We ran r2SCAN+rVV10 on the reaction Zn-O + H2O → Zn-OH + H-O of one molecule with one Zn-O bond in amorphous ZnSnO3 (at one 1.99 Å bond picked as typical, with the attacked Zn bonded to 4 O, and the leaving O to 4 Zn at angles of 90°, 109° and 113° to the bond, with the molecule beside it, before it reacts) (remark: a learned potential made the glass; other bonds change too) and found that its QTAIM charge of the attacked Zn center is 1.31 e, its Bader charge q(O) of the leaving atom is -1.25 e, its AIM charge on the oxygen atom from the reactant molecule is -1.32 e and its Bader charge on the transferred H atom is 0.65 e.